First-principles data

rev-vdW-DF2 run on hydrogen transfer from adsorbed CH2CHCCH to the Si-terminated (10-11) surface of hexagonal MoSi2 to form adsorbed CHCHCCH (remark: this method missed its lab check; a much lower path may exist) finished: activation energy from the adsorbed reactant = 1.14 eV, transition-state energy referenced to the vapor-phase reactant = -2.44 eV
optB88-vdW//rev-vdW-DF2 run on the reaction Co(iPr-dad)* → Co(CH3CH(CH3)NCHCNCH(CH3)CH3)* + H* on Si-terminated CoSi2(111), iPr-dad: 1,4-diisopropyl-1,4-diazabutadiene (remark: the same calculation in rev-vdW-DF2 missed its lab check; the barrier may be too low, as DFT didn't follow the whole path) finished: activation energy from the adsorbed reactant = 1.17 eV
rev-vdW-DF2 run on bond scission of adsorbed PF2O that gives PF2* and O* on molybdenum (110) (remark: this method missed its lab check) finished: activation energy from the adsorbed reactant = 0.52 eV
rev-vdW-DF2 run on bond scission of adsorbed HCOOH that gives COOH* and H* on copper (111) (remark: this method missed its lab check) finished: activation energy from the adsorbed reactant = 1.16 eV, transition-state energy referenced to the vapor-phase reactant = 0.73 eV
rev-vdW-DF2 run on fragmentation of adsorbed Al(C2H5)Cl into AlCl and C2H5 adspecies on Al-terminated RuAl(100) (remark: this method missed its lab check) finished: activation energy from the adsorbed reactant = 0.56 eV
rev-vdW-DF2 run on Ta(CH3CH(CH2)CH3)F4* → TaF4* + CH3CH(CH2)CH3* on the Al-terminated Al3Ta(110) surface (remark: this method missed its lab check; the barrier may be too low, as DFT didn't follow the whole path) finished: activation energy from the adsorbed reactant = 0.50 eV
rev-vdW-DF2 run on the reaction RuF* → Ru* + F* on Ru(0001) precovered with 23.6 B per nm², 1.02 nm² cell (remark: this method missed its lab check on clean surfaces' barriers; the layer has a lower arrangement that the search missed; the search may have missed a lower arrangement of the layer; only an estimate, as no saddle converged; the top lies below the separated reactants or products) finished: activation energy from the adsorbed reactant = -0.01 eV, ΔE_TS relative to the clean surface (gas-phase reference for both) = -2.30 eV
r2SCAN+rVV10//rev-vdW-DF2 run on NH2* dissociation to NH* + H* on the NiAl(110) surface exposing both Al and Ni (remark: the same calculation in rev-vdW-DF2 missed its lab check) finished: activation energy from the adsorbed reactant = 0.89 eV
r2SCAN+rVV10//rev-vdW-DF2 run on bond scission of adsorbed CH3CN that gives CH2CN* and H* on nickel (111) (remark: the same calculation in rev-vdW-DF2 missed its lab check) finished: activation energy from the adsorbed reactant = 0.99 eV, transition-state energy referenced to the vapor-phase reactant = -0.80 eV
RPBE//rev-vdW-DF2 run on fragmentation of adsorbed SiBrCH3 into CH3 and SiBr adspecies on Si-terminated NbSi2(10-12) finished: activation energy from the adsorbed reactant = 1.13 eV
RPBE//rev-vdW-DF2 run on formation of MoF2* and NH* from Mo(NH)F2* on the Mo/N-terminated (001) facet of β-phase Mo2N finished: activation energy from the adsorbed reactant = 1.33 eV
rev-vdW-DF2 run on reaction Ir(Me-amd)(CO)* → Ir(CO)* + Me-amd* on Si-terminated IrSi(011) (axes b < a < c), Me-amd: N,N'-dimethylacetamidinate (remark: this method missed its lab check) finished: activation energy from the adsorbed reactant = 0.54 eV
r2SCAN+rVV10//rev-vdW-DF2 run on fragmentation of adsorbed SiH2OCH3 into CH3O and SiH2 adspecies on Si-terminated TaSi2(10-12) (remark: the same calculation in rev-vdW-DF2 missed its lab check; the surface itself rearranges) finished: activation energy from the adsorbed reactant = 0.20 eV
r2SCAN+rVV10//rev-vdW-DF2 run on the reaction SiF2I2* → SiF2I* + I* on Si-terminated C49-TiSi2(021) (axes a < c < b) (remark: the same calculation in rev-vdW-DF2 missed its lab check) finished: activation energy from the adsorbed reactant = 0.24 eV, transition-state energy referenced to the vapor-phase reactant = -0.21 eV
RPBE//rev-vdW-DF2 run on reaction Al(CH3CH(CH2)CH3)2(dmap)* → Al(CH3CH(CH2)CH3)2* + dmap* on Al-terminated θ-CuAl2(001), dmap: 1-dimethylamino-2-propoxide (remark: the barrier may be too low, as DFT didn't follow the whole path; DFT didn't follow the whole path; the reactant is unbound in this method, so this means little) finished: activation energy from the adsorbed reactant = 0.56 eV
optB88-vdW//rev-vdW-DF2 run on the reaction SiH3SiH2SiH2* → SiH3SiH2* + SiH2* on Co/Si-terminated CoSi(100) (remark: the same calculation in rev-vdW-DF2 missed its lab check; an adsorbate has partly split; only an estimate, as no saddle converged) finished: activation energy from the adsorbed reactant = 0.59 eV
rev-vdW-DF2 run on NH2N* dissociation to NHN* + H* on the HfN(100) surface exposing both Hf and N (remark: this method missed its lab check; the program warned about an electronic state) finished: activation energy from the adsorbed reactant = 0.73 eV
optB88-vdW//rev-vdW-DF2 run on cleavage of CH4* into CH3* and H* on Rh(111) with 7.9 CH3 per nm² preadsorbed, supercell area of 1.01 nm² (remark: the same calculation in rev-vdW-DF2 missed its lab check on clean surfaces' barriers; the barrier may be too high, as the path starts above the reactants' lowest state; the layer rearranges into a higher form than its reference, and a lower one may exist; the search may have missed a lower arrangement of the layer) finished: activation energy from the adsorbed reactant = 1.53 eV, transition-state energy referenced to the vapor-phase reactant = 1.36 eV, ΔE_TS relative to the clean surface (gas-phase reference for both) = 0.83 eV
RPBE//rev-vdW-DF2 run on bond scission of adsorbed CCHCHO that gives CCHCO* and H* on iridium (111) finished: activation energy from the adsorbed reactant = 0.56 eV
optB88-vdW//rev-vdW-DF2 run on bond scission of adsorbed CH2CO that gives CHCO* and H* on cobalt (0001) (remark: the same calculation in rev-vdW-DF2 missed its lab check) finished: activation energy from the adsorbed reactant = 0.44 eV, transition-state energy referenced to the vapor-phase reactant = -0.91 eV
r2SCAN+rVV10//rev-vdW-DF2 run on reaction Ta(N(CH3)2)3(NH)* → Ta(N(CH3)2)3N* + H* on N-terminated ε-TaN(10-11) (remark: the same calculation in rev-vdW-DF2 missed its lab check) finished: activation energy from the adsorbed reactant = 1.28 eV
optB88-vdW//rev-vdW-DF2 run on the reaction SiH2F* → SiH2* + F* on Si-terminated PtSi(011) (axes b < a < c) (remark: the same calculation in rev-vdW-DF2 missed its lab check) finished: activation energy from the adsorbed reactant = 0.60 eV
r2SCAN+rVV10//rev-vdW-DF2 run on SiF3(a) → SiF2(a) + F(a) on the Si-terminated (111) face of NiSi2 (remark: the same calculation in rev-vdW-DF2 missed its lab check) finished: activation energy from the adsorbed reactant = 1.07 eV
RPBE//rev-vdW-DF2 run on reaction Ti(N(CH3)2)2(HCl)(NH)Cl* → Ti(N(CH3)2)2(NH)Cl* + HCl* on N/Ti-terminated TiN(100) (remark: freeing the products takes more than this barrier; only an estimate, as no saddle converged; a reactant or product has no intact minimum; the top lies below the separated reactants or products) finished: activation energy from the adsorbed reactant = -0.11 eV
rev-vdW-DF2 run on dissociation of adsorbed AlH2(acac) into adsorbed AlH2 and adsorbed acac on Al/Co-terminated CoAl(110), acac: acetylacetonate (remark: this method missed its lab check; a much lower path may exist) finished: activation energy from the adsorbed reactant = 1.85 eV, transition-state energy referenced to the vapor-phase reactant = -1.64 eV